SevenNet-l3i5 (machine-learned potential) run on GeO₁₂Si₄Sn (space group #5) finished: volume per atom = 14.2 Å3/atom